Computed values

Formula & System & Method & Strain energy E_s [meV atom⁻¹] & Average in-plane stress (tensile positive) [N/m] \\
\hline
Bi2Sb4Se6Te3 & sheet, -2.4% biaxial strain in its plane & PET-OMat-S (machine-learned potential) & 7.607 & -1.659 \\